formula, case, functional, remark, result
"In-Ga-Zn oxide (amorphous, 2:1:1 metal atomic ratio)", "O atom (bonded to 3 In and 1 Zn; 3.06 Å from the defect) at interstitial H (charge -1; as a hydroxyl; nearest metals In at 2.5 Å, In at 2.7 Å, Zn at 2.8 Å, Zn at 2.8 Å and In at 2.9 Å)", HSE06 on r2SCAN geometries, "such values missed their lab check; a learned potential made the glass; the structure isn't a minimum in HSE06; metals trap two of the electrons, and in HSE06 such forms are almost never as stable as charge +1; includes a lasting rearrangement of the glass; the sign means little, as η is near 1", nuclear quadrupole coupling constant C_Q of ¹⁷O 3.11 MHz
amorphous ternary oxide containing indium and zinc in a mole ratio of 1 to 1, "O atom (bonded to 2 In and 1 Zn at 1.98 to 2.09 Å), non-defective cell, melt-quench realization 2", r2SCAN with semicore states, such values missed their lab check; a learned potential made the glass, nuclear quadrupole coupling constant C_Q of ¹⁷O 5.26 MHz
a-InGaZnO4 at a low density of 5.24 g/cm³, "O atom (bonded to 3 In and 1 Ga; 3.27 Å from the defect) at interstitial H (charge -1; as a hydroxyl; nearest metals Zn at 2.4 Å, In at 2.7 Å, Zn at 2.8 Å, In at 2.9 Å and In at 2.9 Å)", HSE06 on r2SCAN geometries, "such values missed their lab check; a learned potential made the glass; it may ionize in a larger cell; metals trap two of the electrons, and in HSE06 such forms are almost never as stable as charge +1", nuclear quadrupole coupling constant C_Q of ¹⁷O 2.58 MHz
amorphous In-Ga-Zn oxide (In:Ga:Zn = 5:1:6), "O atom (bonded to 2 In and 1 Zn; 2.87 Å from the defect) at an O vacancy holding two H (charge +2; as one H on metal and a hydroxyl; the missing O was bonded to 3 In; nearest metals In at 2.0 Å, In at 2.3 Å, In at 2.6 Å, In at 2.9 Å and In at 3.3 Å)", HSE06 on r2SCAN geometries, such values missed their lab check; a learned potential made the glass, nuclear quadrupole coupling constant C_Q of ¹⁷O 5.21 MHz
amorphous In-Ga-Zn oxide (In:Ga:Zn = 4:2:3), "O atom (bonded to 1 In, 1 Ga and 2 Zn at 1.91 to 2.21 Å), defect-free, quenched sample 2", LAK on r2SCAN geometries, such values missed their lab check; a learned potential made the glass, nuclear quadrupole coupling constant C_Q of ¹⁷O 2.60 MHz
amorphous ternary oxide containing indium and gallium in a mole ratio of 3 to 1, "O atom (bonded to 3 In and 1 Ga; 2.77 Å from the defect) at interstitial H (charge -1; as H on metal; nearest metals Ga at 1.5 Å, Ga at 3.0 Å, In at 3.0 Å, Ga at 3.1 Å and Ga at 3.2 Å)", r²SCAN, such values missed their lab check; a learned potential made the glass; usually not the lowest form at this charge, nuclear quadrupole coupling constant C_Q of ¹⁷O 3.42 MHz; EFG tensor asymmetry 0.13
amorphous ternary oxide containing indium and zinc in a mole ratio of 1 to 2, "O atom (bonded to 3 In and 1 Zn; 2.84 Å from the defect) at interstitial H (charge -1; as H on metal; nearest metals In at 1.9 Å, In at 1.9 Å, In at 3.1 Å, Zn at 3.1 Å and Zn at 3.2 Å)", HSE06 on r2SCAN geometries, such values missed their lab check; a learned potential made the glass; usually not the lowest form at this charge, nuclear quadrupole coupling constant C_Q of ¹⁷O -2.86 MHz
"In-Ga-Zn oxide (amorphous, 4:1:1 metal atomic ratio)", "O atom (bonded to 2 In and 2 Ga at 1.91 to 2.39 Å), non-defective cell, melt-quench realization 1", HSE06 on r2SCAN geometries, such values missed their lab check; a learned potential made the glass, nuclear quadrupole coupling constant C_Q of ¹⁷O 4.56 MHz